Task: estimate the MACE-MPA-0 (machine-learned potential) result for the (110) surface of Ru4FeGa5 (P4/mmm) (6.3 Å film).
Answer: surface energy 1.5 J m-2

Task: estimate the PBEsol result for the (0001) surface of Fe4CoGa2 (R-3m) (5.8 Å film).
Answer: surface energy 2.6 J m-2

Q: What does r2SCAN+rVV10 give for the (010) surface of honeycomb layered Na3SbCo2O6 (film 13.6 angstroms in thickness) (remark: doubtful: it includes the strain energy of another functional's geometry)?
A: The surface energy is 0.7 J m-2.

Q: What does r2SCAN give for the (010) surface of ordered In0.5Al0.5As0.25Sb0.75 (P1) (film 11.0 angstroms in thickness)?
A: The surface energy is 0.5 J m-2.

Q: What does MS-B86bl give for the (100) surface of MnAlSi (P4/nmm) (film 9.5 angstroms in thickness) (remark: doubtful: it includes the strain energy of another functional's geometry)?
A: The surface energy is 1.8 J m-2.

Q: What does HSE06 give for the (0001) surface of RuRh3 (P63/mmc) (film 8.6 angstroms in thickness) (remark: doubtful: it includes the strain energy of another functional's geometry)?
A: The surface energy is 2.3 J m-2.

Q: What does r2SCAN give for the (110) surface of MnCo2Ga3 (P4/mmm) (film 7.8 angstroms in thickness) (remark: doubtful)?
A: The surface energy is 1.4 J m-2.

Task: estimate the LDA result for the (110) surface of Mg2Cr2O7 (C2/m) (film 4.9 angstroms in thickness) (remark: doubtful: it includes the strain energy of another functional's geometry).
Answer: surface energy 1.0 J m-2

Q: What does LDA give for the (100) surface of Si2C (I-4m2) (film 9.7 angstroms in thickness) (remark: doubtful: it includes the strain energy of another functional's geometry)?
A: The surface energy is 1.7 J m-2.

Task: estimate the PBEsol result for the (11-20) surface of PdNi (P3m1) (film 7.9 angstroms in thickness).
Answer: surface energy 2.0 J m-2

Task: estimate the PBEsol result for the (100) surface of ZrNiSi (Imm2) (film 9.8 angstroms in thickness).
Answer: surface energy 2.4 J m-2

Q: What does PBEsol give for the (110) surface of Ta4Ru (I4/m) (15.3 Å film)?
A: The surface energy is 3.4 J m-2.

Q: What does PET-OMat-S (machine-learned potential) give for the (100) surface of GdVO4 (I41/amd) (film 7.2 angstroms in thickness)?
A: The surface energy is 0.5 J m-2.

Task: estimate the PET-MAD-S 1.6 (machine-learned potential) result for the (11-20) surface of MgTi2C (R-3m) (film 4.6 angstroms in thickness).
Answer: surface energy 2.3 J m-2

Q: What does PBEsol give for the (110) surface of ScRhPtZn (F-43m) (8.8 Å film)?
A: The surface energy is 1.7 J m-2.

Task: estimate the HSE06 result for the (110) surface of Ti3IrRh2 (P4/mmm) (film 8.2 angstroms in thickness) (remark: doubtful: it includes the strain energy of another functional's geometry).
Answer: surface energy 2.1 J m-2

Q: What does PBEsol give for the (001) surface of Ir2Si (Pnma) (film 15.3 angstroms in thickness)?
A: The surface energy is 2.3 J m-2.

Q: What does HSE06 give for the (11-20) surface of V4Cr2Mn3 (P-3m1) (film 8.0 angstroms in thickness) (remark: doubtful: it includes the strain energy of another functional's geometry)?
A: The surface energy is 3.6 J m-2.

Task: estimate the HSE06 result for the (100) surface of Bi2CuO4 (I4/mmm) (film 3.9 angstroms in thickness) (remark: doubtful: it includes the strain energy of another functional's geometry).
Answer: surface energy 0.6 J m-2

Task: estimate the PBEsol result for the (10-10) surface of NiCuSb2 (P-3m1) (10.5 Å film).
Answer: surface energy 0.9 J m-2

Q: What does HSE06 give for the (110) surface of YZrZn2 (Fm-3m) (7.2 Å film) (remark: doubtful: it includes the strain energy of another functional's geometry)?
A: The surface energy is 1.4 J m-2.

Task: estimate the r2SCAN+rVV10 result for the (010) surface of Ge2Si2C (Cm) (film 3.6 angstroms in thickness).
Answer: surface energy 1.1 J m-2

Q: What does revTPSS give for the (10-10) surface of Na3As-type Na3P (film 17.1 angstroms in thickness) (remark: doubtful: it includes the strain energy of another functional's geometry)?
A: The surface energy is 0.9 J m-2.

Task: estimate the HSE06 result for the (11-20) surface of ordered PbSe0.4Te0.6 (R-3m) (film 8.9 angstroms in thickness).
Answer: surface energy 0.2 J m-2

Q: What does HSE06 give for the (100) surface of WCo2Ni (I4/mmm) (film 3.6 angstroms in thickness) (remark: doubtful: it includes the strain energy of another functional's geometry)?
A: The surface energy is 3.3 J m-2.

Task: estimate the r2SCAN result for the (010) surface of Ca5Ag (C2/m) (film 7.7 angstroms in thickness).
Answer: surface energy 0.6 J m-2

Q: What does PBEsol give for the (110) surface of HfTiAuCu (P4mm) (film 11.6 angstroms in thickness)?
A: The surface energy is 1.8 J m-2.

Task: estimate the PBEsol result for the (100) surface of Zr2Ta2WC5 (C2/m) (film 18.4 angstroms in thickness).
Answer: surface energy 3.5 J m-2

Q: What does r2SCAN+D3(BJ) give for the (001) surface of ordered SrSe0.8Te0.2 (I4/m) (film 9.4 angstroms in thickness)?
A: The surface energy is 0.5 J m-2.

Task: estimate the HSE06 result for the (101) surface of RhCu (I41/amd) (film 9.9 angstroms in thickness) (remark: doubtful: it includes the strain energy of another functional's geometry).
Answer: surface energy 1.9 J m-2

Q: What does LDA give for the (110) surface of IrNi3 (P4/mmm) (5.5 Å film) (remark: doubtful: it includes the strain energy of another functional's geometry)?
A: The surface energy is 3.3 J m-2.

Task: estimate the LDA result for the (100) surface of Ti2PtAl3 (Cmmm) (film 9.5 angstroms in thickness) (remark: doubtful: it includes the strain energy of another functional's geometry).
Answer: surface energy 2.2 J m-2